At the r2SCAN+rVV10 level, a neutral vacancy on the Mo sublattice in trigonal TaMoS3Se (P-3m1, No. 164) (36-atom cell, from the pure elements) shows a formation energy E_f of 6.0 eV.
According to SevenNet-0+D3(BJ) (machine-learned potential), a neutral vacancy on the N sublattice (next to 1 Al and 3 Ga) in cubic InGa6AlN8 (F-43m, No. 216) (32-atom cell, from the pure elements) has a formation energy E_f of 4.7 eV.
At the mBEEF level, a neutral Hf-on-Mg antisite defect in tetragonal MgSc2Hf (P4/mmm, No. 123) (48-atom cell, from the pure elements) (remark: doubtful: it includes the strain energy of another functional's geometry) shows a formation energy E_f of 1.4 eV.
According to r2SCAN meta-GGA, a neutral vacancy on the Ba sublattice in cubic double perovskite Ba2ZnReO6 (40-atom cell, from the pure elements) (remark: doubtful) has a formation energy E_f of 5.1 eV.
At the r2SCAN meta-GGA level, a neutral Ca interstitial in CaPt3Al2 (P6/mmm) (36-atom cell, from the pure elements) shows a formation energy E_f of 0.1 eV.
According to mBEEF, neutral interstitial Ca in tetragonal CaRuPtSi2 (I-4m2, No. 119) (25-atom cell, from the pure elements) (remark: doubtful: it includes the strain energy of another functional's geometry) has a formation energy E_f of 5.6 eV.
At the r2SCAN meta-GGA level, a neutral Te vacancy (next to 1 Cd, 2 Mg and 1 Zn) in Mg2CdZnTe4 (Amm2) (48-atom cell, from the pure elements) shows a formation energy E_f of 3.1 eV.
At the r2SCAN meta-GGA level, a neutral C interstitial in trigonal ZrV3Mo2N6 (P3m1, No. 156) (48-atom cell, from the pure elements) shows a formation energy E_f of 4.7 eV.
At the r2SCAN+rVV10 level, a neutral O interstitial in SrNi4SbAs2 (P4/mmm) (32-atom cell, from the pure elements) shows a formation energy E_f of -1.5 eV.
According to DFT-LDA, a neutral Ga-on-P antisite defect (site 4 of 4) in rhombohedral GaAl6P4As3 (R3m, No. 160) (42-atom cell, from the pure elements) (remark: doubtful: it includes the strain energy of another functional's geometry) has a formation energy E_f of 3.4 eV.
According to MACE-MPA-0 (machine-learned potential), a neutral Se vacancy (next to 1 Cd and 3 Zn) in MgCdZn6Se8 (P-4m2) (32-atom cell, from the pure elements) has a formation energy E_f of 3.1 eV.
At the r2SCAN meta-GGA level, a neutral vacancy on the La sublattice (17-fold site) in orthorhombic La5Si3O (Fmmm, No. 69) (36-atom cell, from the pure elements) shows a formation energy E_f of 2.0 eV.
According to PET-OMat-S (machine-learned potential), a neutral vacancy on the Sb sublattice (next to 6 Hf) in trigonal Hf3ZrSb2As2 (P3m1, No. 156) (32-atom cell, from the pure elements) has a formation energy E_f of 3.1 eV.
According to SOGGA11, a neutral Ga-on-Sb antisite defect (site 4 of 4) in triclinic In5GaAs2Sb4 (P1, No. 1) (36-atom cell, from the pure elements) (remark: doubtful: it includes the strain energy of another functional's geometry) has a formation energy E_f of 0.8 eV.
According to MS-B86bl, a neutral Ti-on-Ir antisite in ZrTiMoIr (F-43m) (32-atom cell, from the pure elements) (remark: doubtful: it includes the strain energy of another functional's geometry) has a formation energy E_f of 1.8 eV.
According to GGA-PBEsol, a neutral Hg interstitial in CdHg3Zn2Te6 (Pm) (24-atom cell, from the pure elements) has a formation energy E_f of 1.5 eV.